Calculated properties

HISS run on Ti2Nb2CrN5 (R-3m), R-3m order with 43% unlike pairs finished: total magnetic moment per atom = 0.2 μ_B/atom